Computed values

r²SCAN run on BN (P-6m2) finished: maximum electromechanical coupling coefficient k_t² = 0.3 %, highest longitudinal piezoelectric charge constant = 0.5 pC/N, maximum longitudinal piezoelectric stress coefficient = 0.35 C/m2, maximum effective transverse piezoelectric coefficient e31,f = 0.43 C/m2, maximum piezoelectric voltage constant g33 = 9.4 mV m/N, highest thin-film figure of merit for energy harvesting (e31,f²/ε) = 3.4 GPa
r2SCAN+U run on (0001) LiCr(TeO₃)₂ surface (P3, #143) finished: E_surf = 0.45 J m-2
r²SCAN run on LiTaFe₂Si₂ (P-3m1, #164) finished: density ρ = 7.36 g/cm^3, energy relative to competing phases = 167 meV per atom, cohesive energy = 4.93 eV/atom, DOS at EF = 0.33 per eV per atom
r²SCAN run on stannite Ag₂ZnSiSe₄ finished: modulus of rigidity = 18 GPa, Young's modulus = 48 GPa